DFT results

## LaPtAuAl2, (100)-cut slab, ~9 Å thick, indexed on the ordered crystal's axes, outermost Al replaced by Mg
HSEsol results
work function: 3.67 eV

## SrIr4Ga2Ge4, (001) film, about 9 Å thick (on the ordered crystal's own axes)
PBEsol results
work function: 4.86 eV

## Ta3GeSi5, (001) film, about 13 Å thick ({0001} on the underlying hexagonal axes)
WC results
work function: 4.17 eV

## trigonal Au2In6Sn (P-3m1, No. 164), (10-10) surface, slab thickness = 4.0 Å
r²SCAN results
work function: 3.99 eV

## hexagonal Pd6SnSb2 (P-62m, No. 189), (10-10) surface, slab thickness = 12.9 Å
WC results
work function: 4.58 eV

## monoclinic HfTaSe2Te2 (Cm, No. 8), 2D sheet, 3 monolayers
optB86b-vdW results
remark: doubtful
work function: 4.61 eV

## Ca3Mg2Al (P4/mmm), (110) surface, 8.1 Å film
mTASK results
work function: 2.82 eV

## hexagonal Zr3RhNi2Ga3 (P-62m, No. 189), (10-10) surface, slab thickness = 6.0 Å
r2SCAN+rVV10 results
work function: 4.02 eV

## tetragonal NiCu4 (I4/m, No. 87), (110) surface, slab thickness = 4.0 Å
OFR2 results
work function: 4.47 eV

## monoclinic Pd4Au2Cu5 (C2/m, No. 12), (100) surface, slab thickness = 19.2 Å
r2SCAN+SOC results
work function: 4.68 eV

## tetragonal Hf5TaFe4 (P4/mmm, No. 123), (101) surface, slab thickness = 9.2 Å
r²SCAN results
work function: 3.87 eV

## rhombohedral Fe2Sb3 (R-3c, No. 167), (10-11) surface, slab thickness = 7.8 Å
AM05 results
work function: 4.33 eV